compound	case	method	remark	bond length averaged over the stretching bonds [angstrom]
H-saturated Si(100)-2×1 (two H per dimer, one on each Si)	band of the Si-H stretch of SiH bonded to three Si (one mode per cell) at the reacting site after the step Si-H* + SiMe3Cl → Si-SiMe3* + HCl, 1.2 nm² cell	rev-vdW-DF2	the product may have lower forms	1.502
(101) surface of α-cristobalite SiO2 with 4.9 Q³ silanols/nm²	band of the Hf-O stretch of OH bonded to Hf (the 3rd highest in wavenumber of 3 such; 2 modes per cell) at the reacting site before the step Hf-O-H* + ZrCl4 → Hf-O-ZrCl3* + HCl (earlier: HfCl4 binds at O-H and loses Cl as HCl, then H2O replaces the grafted group's Cl with OH, releasing HCl (three times)), 1.6 nm² cell	PBEsol	-	2.024